1. NO/MgO(100) adsorption system with a bare substrate, molecular adsorption, coverage 0.71 nm⁻²: r2SCAN+rVV10 shortest N-Mg bond length between adsorbate and surface 2.39 Å, largest N-O bond length change upon adsorption 0.012 Å